Calculated properties

crystal	space group	system	method	remark	result
CoCuAl4	P3m1	neutral missing aluminum atom (next to 12 Al), 24 atoms per supercell	DFT-r2SCAN	doubtful	total magnetization of the cell 3.842 μ_B
V3Co	Pm-3n	hafnium replacing vanadium, 1-in-24 replacement	DFT-PBEsol	-	substitution energy 0.85 eV